Computed values

Crystal & System & Method & Remark & Adsorption energy difference from the bare surface (positive if weaker) [eV] \\
\hline
HI on Al-terminated θ-CuAl₂(001) with 6.8 preadsorbed I atoms per nm² & surface cell area 1.46 nm² & optB88-vdW//rev-vdW-DF2 & the same calculation in rev-vdW-DF2 missed its lab check on clean surfaces; an adsorbed state may be short-lived & 0.05 \\
CH₃ on iPr-dad-precovered Co/Si-terminated CoSi(100) (0.6 iPr-dad/nm²) & 1.56 nm² cell, iPr-dad: 1,4-diisopropyl-1,4-diazabutadiene & optB88-vdW//rev-vdW-DF2 & the same calculation in rev-vdW-DF2 missed its lab check on clean surfaces; the clean surface's cell may differ in width & -0.03 \\
AlH(CH₃)₂ on Al/Sc-terminated Al₃Sc(111) with preadsorbed acac (2.5 nm⁻²) & 2.03 nm² cell, acac: acetylacetonate & RPBE//rev-vdW-DF2 & the same calculation in rev-vdW-DF2 missed its lab check on clean surfaces; an adsorbed state may be short-lived; the clean surface's cell may differ in width & 0.24 \\
SiH₂I adsorbed on the F-precovered (14.5 nm⁻²), Si-terminated (112) surface of tetragonal WSi₂ & surface cell area 1.24 nm² & rev-vdW-DF2 & this method missed its lab check on clean surfaces; the surface itself rearranges; the layer rearranges into a lower form than its reference; an adsorbed state may be short-lived; the layer has a lower arrangement that the search missed; may include a further rebuilding of the surface & 1.18 \\
AlCl₃ adsorbed at Al/Ni-terminated NiAl(110) with 1.2 nm⁻² of pre-adsorbed iPr-amd & 1.64 nm² cell, iPr-amd: N,N'-diisopropylacetamidinate & r2SCAN+rVV10//rev-vdW-DF2 & the same calculation in rev-vdW-DF2 missed its lab check on clean surfaces; the clean surface's cell may differ in width & -0.07 \\
(CH₃)₂NNH₂ adsorbed on the Rh(111) surface with 1.9 preadsorbed EtCp ligands per nm² & surface cell area 1.57 nm² & r2SCAN+rVV10//rev-vdW-DF2 & the same calculation in rev-vdW-DF2 missed its lab check on clean surfaces; the slab's lower magnetic state isn't used; the clean surface's cell may differ in width & 0.63 \\
N₂H₄ adsorbed on Ir(111) precovered with 1.9 hfac per nm² & 1.61 nm² cell, hfac: hexafluoroacetylacetonate & RPBE//rev-vdW-DF2 & the same calculation in rev-vdW-DF2 missed its lab check on clean surfaces; the clean surface's cell may differ in width & -0.08 \\
CH₃O adsorbed on the Ru(101̄5) surface with 1.8 preadsorbed EtCp ligands per nm² & surface cell area 1.69 nm² & RPBE//rev-vdW-DF2 & the same calculation in rev-vdW-DF2 missed its lab check on clean surfaces; the clean surface's cell may differ in width & 0.21 \\
Co(iPr-dad)2 adsorbed on Si-terminated CoSi2(111) precovered with 16.1 Si per nm² & 1.49 nm² cell, iPr-dad: 1,4-diisopropyl-1,4-diazabutadiene & rev-vdW-DF2 & this method missed its lab check on clean surfaces; it binds differently on the clean surface & -0.10 \\
MoO₂Cl₂ adsorbed on H-precovered (14.8 nm⁻²) Si-terminated Mo₃Si(110) & surface cell area 1.35 nm² & RPBE//rev-vdW-DF2 & the same calculation in rev-vdW-DF2 missed its lab check on clean surfaces; the layer rearranges into a higher form than its reference, and a lower one may exist; an adsorbed state may be short-lived; it may split as it lands & 0.50 \\
AlH3(N(CH3)3) adsorbed on Mo(110) precovered with 3.6 N(CH3)2 per nm² & surface cell area 1.12 nm² & RPBE//rev-vdW-DF2 & the same calculation in rev-vdW-DF2 missed its lab check on clean surfaces; the layer rearranges into a higher form than its reference, and a lower one may exist; it may split as it lands; an adsorbed state may be short-lived & 2.06 \\
SiH₂Cl adsorbed on a Ni/Si-terminated NiSi(111) slab already carrying 1.9 Me-amd per nm² & 1.54 nm² cell, Me-amd: N,N'-dimethylacetamidinate & RPBE//rev-vdW-DF2 & the same calculation in rev-vdW-DF2 missed its lab check on clean surfaces; the layer rearranges into a higher form than its reference, and a lower one may exist; the search may have missed a lower arrangement of the layer; the clean surface's cell may differ in width & -0.38 \\
SiH₂Cl adsorbate on tetragonal MoSi₂(112) (Si termination) precovered with C₆H₆ at 1.8 nm⁻² & surface cell area 1.65 nm² & r2SCAN+rVV10//rev-vdW-DF2 & the same calculation in rev-vdW-DF2 missed its lab check on clean surfaces; an adsorbed state may be short-lived; the clean surface's cell may differ in width & 0.19 \\
SiH₂Cl₂ adsorbed on F-precovered (15.7 nm⁻²) Si-terminated TaSi₂(101̄2) & surface cell area 1.53 nm² & optB88-vdW//rev-vdW-DF2 & the same calculation in rev-vdW-DF2 missed its lab check on clean surfaces; the surface itself rearranges; the layer rearranges into a lower form than its reference; it may split as it lands; an adsorbed state may be short-lived; the search may have missed a lower arrangement of the layer; may include a further rebuilding of the surface; it binds differently on the clean surface & 0.25 \\
Al(CH3)3 adsorbed on Al-terminated RuAl(100) precovered with 2.5 Me-amd per nm² & 1.61 nm² cell, Me-amd: N,N'-dimethylacetamidinate & r2SCAN+rVV10//rev-vdW-DF2 & the same calculation in rev-vdW-DF2 missed its lab check on clean surfaces; the clean surface's cell may differ in width & 0.40 \\
SiH3N(CH3)2 adsorbed on Si-terminated NiSi2(111) precovered with 15.6 Ni per nm² & 1.15 nm² cell & rev-vdW-DF2 & this method missed its lab check on clean surfaces; it binds differently on the clean surface & -1.44 \\